Computed values

Crystal & Space group & Functional & Magnetic moment [μ_B/atom] \\
\hline
MoI2 & Cmce & SCAN & 0.00 \\